Calculated properties

With r2SCAN meta-GGA, we obtain for cubic HfCo₄Pd in F4̄3m an electrons per atom (filled shells, Hf 5d) of 3.2, a band centre from the Fermi level (filled shells, Hf 5d) of -2.85 eV, an electrons per atom (filled shells, Co 3d) of 7.7, a band centre from the Fermi level (filled shells, Co 3d) of -2.89 eV, an electrons per atom (filled shells, Pd 4d) of 9.3 and a band centre from the Fermi level (filled shells, Pd 4d) of -3.39 eV. Calculations on monoclinic CaIrF₆·2H₂O in P2₁/c with r2SCAN meta-GGA yield an electrons per atom (filled shells, Ir 5d) of 6.4, a band centre from the valence band top (filled shells, Ir 5d) of -3.24 eV, an electrons per atom (filled shells, O 2p) of 5.1, a band centre from the valence band top (filled shells, O 2p) of -4.68 eV, an electrons per atom (filled shells, H 1s) of 0.3 and a band centre from the valence band top (filled shells, H 1s) of -7.76 eV. Calculations on hexagonal Zr₆NbBi₂ in P6̄2m with r2SCAN meta-GGA yield an electrons per atom (filled shells, Zr 4d) of 3.1, a band centre from the Fermi level (filled shells, Zr 4d) of -1.65 eV, an electrons per atom (filled shells, Nb 4d) of 4.5, a band centre from the Fermi level (filled shells, Nb 4d) of -1.82 eV, an electrons per atom (filled shells, Bi 6s) of 1.6 and a band centre from the Fermi level (filled shells, Bi 6s) of -11.75 eV. With r²SCAN+rVV10, we obtain for rhombohedral Cs₃Ce₃ThTe₈ in R3̄m an electrons per atom (filled shells, Cs 5p) of 6.0, a band centre from the valence band top (filled shells, Cs 5p) of -9.06 eV, an electrons per atom (filled shells, Ce 5d) of 1.8, an electrons per atom (filled shells, Ce 4f) of 1.2, a band centre from the valence band top (filled shells, Ce 4f) of -0.16 eV and an electrons per atom (filled shells, Th 6d) of 2.4. With r2SCAN meta-GGA, we obtain for L12 LaSn₃ in Pm3̄m an electrons per atom (filled shells, La 5d) of 2.4, a band centre from the Fermi level (filled shells, La 5d) of -2.95 eV, an electrons per atom (filled shells, La 4f) of 0.2, a band centre from the Fermi level (filled shells, La 4f) of -1.16 eV, an electrons per atom (filled shells, Sn 5s) of 1.5 and a band centre from the Fermi level (filled shells, Sn 5s) of -7.06 eV. With r²SCAN+U, we obtain for rhombohedral Li₂MnSn₃O₈ in R3̄m an electrons per atom (filled shells, Mn 3d) of 5.2, a band centre from the valence band top (filled shells, Mn 3d) of -2.34 eV, an electrons per atom (filled shells, Sn 5s) of 0.7, a band centre from the valence band top (filled shells, Sn 5s) of -7.67 eV, an electrons per atom (filled shells, Sn 5p) of 0.9 and a band centre from the valence band top (filled shells, Sn 5p) of -5.23 eV. Calculations on monoclinic SrFe₄Am₃O₁₂ in Pm with r²SCAN+U yield an electrons per atom (filled shells, Fe 3d) of 5.7, a band centre from the Fermi level (filled shells, Fe 3d) of -6.31 eV, an electrons per atom (filled shells, Am 6d) of 1.2, a band centre from the Fermi level (filled shells, Am 6d) of -4.19 eV, an electrons per atom (filled shells, Am 5f) of 6.1 and a band centre from the Fermi level (filled shells, Am 5f) of -1.08 eV. Calculations on monoclinic Na₂CePuBr₈ in P2/m with r²SCAN+U yield an electrons per atom (filled shells, Br 4p) of 5.4 and a band centre from the valence band top (filled shells, Br 4p) of -2.18 eV. With r2SCAN meta-GGA, we obtain for orthorhombic YNi₄In in Cmmm an electrons per atom (filled shells, In 5p) of 2.5 and a band centre from the Fermi level (filled shells, In 5p) of -3.42 eV. With r²SCAN+U, we obtain for tetragonal CrTiTaO₆ in P4₂nm an electrons per atom (filled shells, O 2p) of 4.9 and a band centre from the valence band top (filled shells, O 2p) of -3.30 eV. With r2SCAN meta-GGA, we obtain for LaNiRhSi2 in I-4m2 an electrons per atom (filled shells, La 5d) of 2.3, a band centre from the Fermi level (filled shells, La 5d) of -2.85 eV, an electrons per atom (filled shells, La 4f) of 0.2, a band centre from the Fermi level (filled shells, La 4f) of -2.23 eV, an electrons per atom (filled shells, Ni 3d) of 8.8 and a band centre from the Fermi level (filled shells, Ni 3d) of -2.45 eV. With r2SCAN meta-GGA, we obtain for Ni2PdSn in Fm-3m an electrons per atom (filled shells, Ni 3d) of 9.0, a band centre from the Fermi level (filled shells, Ni 3d) of -1.58 eV, an electrons per atom (filled shells, Pd 4d) of 9.4, a band centre from the Fermi level (filled shells, Pd 4d) of -3.17 eV, an electrons per atom (filled shells, Sn 5s) of 1.4 and a band centre from the Fermi level (filled shells, Sn 5s) of -8.51 eV. With r2SCAN meta-GGA, we obtain for tetragonal WNi₂Zn in P4/mmm an electrons per atom (filled shells, W 5d) of 5.1, a band centre from the Fermi level (filled shells, W 5d) of -3.25 eV, an electrons per atom (filled shells, Ni 3d) of 8.9, a band centre from the Fermi level (filled shells, Ni 3d) of -2.22 eV, an electrons per atom (filled shells, Zn 3d) of 10 and a band centre from the Fermi level (filled shells, Zn 3d) of -7.58 eV. Calculations on ScZrZn4 in Immm with r2SCAN meta-GGA yield an electrons per atom (filled shells, Sc 3d) of 2.1, a band centre from the Fermi level (filled shells, Sc 3d) of -1.61 eV, an electrons per atom (filled shells, Zr 4d) of 3.7, a band centre from the Fermi level (filled shells, Zr 4d) of -1.71 eV, an electrons per atom (filled shells, Zn 3d) of 9.9 and a band centre from the Fermi level (filled shells, Zn 3d) of -7.27 eV. Calculations on triclinic Rh₇Ir₄Pt in P1̄ with r2SCAN meta-GGA yield an electrons per atom (filled shells, Rh 4d) of 8.1, a band centre from the Fermi level (filled shells, Rh 4d) of -3.22 eV, an electrons per atom (filled shells, Ir 5d) of 7.8, a band centre from the Fermi level (filled shells, Ir 5d) of -3.77 eV, an electrons per atom (filled shells, Pt 5d) of 8.8 and a band centre from the Fermi level (filled shells, Pt 5d) of -4.08 eV. With r²SCAN+rVV10, we obtain for rhombohedral CrHf₃S₈ in R3̄m an electrons per atom (filled shells, Cr 3d) of 4.7, a band centre from the Fermi level (filled shells, Cr 3d) of -1.90 eV, an electrons per atom (filled shells, Hf 5d) of 2.6, an electrons per atom (filled shells, S 3p) of 4.5 and a band centre from the Fermi level (filled shells, S 3p) of -2.32 eV. With r2SCAN meta-GGA, we obtain for tetragonal Ba₂ZnIn₇ in P4̄m2 an electrons per atom (filled shells, In 5p) of 2.4 and a band centre from the Fermi level (filled shells, In 5p) of -2.72 eV. With r²SCAN+rVV10, we obtain for orthorhombic C₂H₅ClZn in Pbca an electrons per atom (filled shells, Cl 3p) of 5.7 and a band centre from the valence band top (filled shells, Cl 3p) of -3.44 eV. With r2SCAN meta-GGA, we obtain for Au4Zn2Sn3 in C2/m an electrons per atom (filled shells, Au 5d) of 9.7, a band centre from the Fermi level (filled shells, Au 5d) of -5.00 eV, an electrons per atom (filled shells, Zn 3d) of 10, a band centre from the Fermi level (filled shells, Zn 3d) of -7.66 eV, an electrons per atom (filled shells, Sn 5s) of 1.8 and a band centre from the Fermi level (filled shells, Sn 5s) of -6.92 eV. Calculations on tetragonal NbNi₇As₂ in I4/mmm with r2SCAN meta-GGA yield an electrons per atom (filled shells, Nb 4d) of 4.4, a band centre from the Fermi level (filled shells, Nb 4d) of -3.70 eV, an electrons per atom (filled shells, Ni 3d) of 8.8, a band centre from the Fermi level (filled shells, Ni 3d) of -2.53 eV, an electrons per atom (filled shells, As 4s) of 1.6 and a band centre from the Fermi level (filled shells, As 4s) of -12.81 eV. Calculations on tetragonal Ba₁₀MnRu₄O₂₀ in I4/mmm with r²SCAN+U yield an electrons per atom (filled shells, Ba 5p) of 5.9, a band centre from the Fermi level (filled shells, Ba 5p) of -12.08 eV, an electrons per atom (filled shells, Mn 3d) of 4.9, a band centre from the Fermi level (filled shells, Mn 3d) of -4.17 eV, an electrons per atom (filled shells, Ru 4d) of 5.9 and a band centre from the Fermi level (filled shells, Ru 4d) of -3.97 eV. With r2SCAN meta-GGA, we obtain for CaGaTeO6 in P-31c an electrons per atom (filled shells, Te 5p) of 1.2, a band centre from the Fermi level (filled shells, Te 5p) of -4.85 eV, an electrons per atom (filled shells, O 2p) of 5.0 and a band centre from the Fermi level (filled shells, O 2p) of -2.11 eV. With r²SCAN+U+rVV10, we obtain for cubic Rb₂NaCrCl₆ in Fm3̄m an electrons per atom (filled shells, Rb 4p) of 6.0, a band centre from the valence band top (filled shells, Rb 4p) of -8.58 eV, an electrons per atom (filled shells, Cr 3d) of 4.4, a band centre from the valence band top (filled shells, Cr 3d) of -1.90 eV, an electrons per atom (filled shells, Cl 3p) of 5.6 and a band centre from the valence band top (filled shells, Cl 3p) of -1.45 eV. With r2SCAN meta-GGA, we obtain for tetragonal ordered Ba₀.₂₅Sr₀.₇₅Zn in P4/mmm an electrons per atom (filled shells, Ba 5p) of 6.0, a band centre from the Fermi level (filled shells, Ba 5p) of -13.88 eV, an electrons per atom (filled shells, Zn 3d) of 10 and a band centre from the Fermi level (filled shells, Zn 3d) of -7.19 eV. With r2SCAN meta-GGA, we obtain for tetragonal V₂NiGe in P4/mmm an electrons per atom (filled shells, Ge 4p) of 3.2 and a band centre from the Fermi level (filled shells, Ge 4p) of -4.05 eV. Calculations on Ba2Zn4AlSi3 in P-4m2 with r2SCAN meta-GGA yield an electrons per atom (filled shells, Ba 5p) of 6.0, a band centre from the Fermi level (filled shells, Ba 5p) of -13.28 eV, an electrons per atom (filled shells, Zn 3d) of 10, a band centre from the Fermi level (filled shells, Zn 3d) of -7.50 eV, an electrons per atom (filled shells, Al 3p) of 2.7 and a band centre from the Fermi level (filled shells, Al 3p) of -2.86 eV. Calculations on hexagonal EuPd₂Cu₃ in P6/mmm with r2SCAN meta-GGA yield an electrons per atom (filled shells, Cu 3d) of 9.8 and a band centre from the Fermi level (filled shells, Cu 3d) of -2.67 eV. Calculations on WCoB in P21/m with r2SCAN meta-GGA yield an electrons per atom (filled shells, W 5d) of 4.9, a band centre from the Fermi level (filled shells, W 5d) of -3.92 eV, an electrons per atom (filled shells, Co 3d) of 7.8, a band centre from the Fermi level (filled shells, Co 3d) of -2.50 eV, an electrons per atom (filled shells, B 2p) of 2.7 and a band centre from the Fermi level (filled shells, B 2p) of -4.73 eV. With r2SCAN meta-GGA, we obtain for hexagonal Ba₂AuZnGe₂ in P6̄m2 an electrons per atom (filled shells, Ge 4s) of 1.7, a band centre from the Fermi level (filled shells, Ge 4s) of -7.92 eV, an electrons per atom (filled shells, Ge 4p) of 3.9 and a band centre from the Fermi level (filled shells, Ge 4p) of -1.67 eV. With r²SCAN+U, we obtain for monoclinic ThV₂O₆ in C2/m an electrons per atom (filled shells, O 2p) of 4.8 and a band centre from the valence band top (filled shells, O 2p) of -3.73 eV. Calculations on hexagonal LaRhAs in P6₃/mmc with r2SCAN meta-GGA yield an electrons per atom (filled shells, As 4s) of 1.5, a band centre from the Fermi level (filled shells, As 4s) of -11.09 eV, an electrons per atom (filled shells, As 4p) of 3.7 and a band centre from the Fermi level (filled shells, As 4p) of -3.24 eV. With r2SCAN meta-GGA, we obtain for hexagonal Ta₂Mn₃Ge in P6₃/mmc an electrons per atom (filled shells, Ta 5d) of 4.1, a band centre from the Fermi level (filled shells, Ta 5d) of -2.35 eV, an electrons per atom (filled shells, Mn 3d) of 5.9, a band centre from the Fermi level (filled shells, Mn 3d) of -2.02 eV, an electrons per atom (filled shells, Ge 4s) of 1.3 and a band centre from the Fermi level (filled shells, Ge 4s) of -9.95 eV.